First-principles data

Crystal  System  Method  Remark  Result
α-cristobalite SiO2(101) with 4.9 single silanols per nm²  reaction O-Ni(dmap)* + H2O → O-Ni(OH)* + Hdmap (co-reactant's ligand exchange; following O-H* + Ni(dmap)2 → O-Ni(dmap)* + Hdmap; the grafted Ni is bonded to one O of the surface; dmap = 1-dimethylamino-2-propoxo), 1.63 nm² cell  r2SCAN+rVV10  this method missed its lab check on barriers; a higher saddle may lie on the way; the reference surface isn't in its lowest form; the reference surface relaxed to a lower form  activation barrier (from the adsorbed state) 0.54 eV; transition-state energy (relative to the separated reactants) -0.31 eV; reverse barrier (from the adsorbed products) 0.03 eV; overall barrier (largest rise from any state to a later one, desorption included) 2.09 eV
clean Ge(001)-(2×1) apart from the reaction site  reaction BCl* → B* + Cl* (decomposition of an adsorbed fragment; the group's Cl moves to a surface Ge atom that is two bonds from its site) bridging the two atoms of one dimer (Ge and Ge), 2.56 nm² supercell  RPBE//r2SCAN+rVV10  r2SCAN+rVV10 missed its lab check on barriers  activation barrier 1.19 eV; reverse barrier 1.11 eV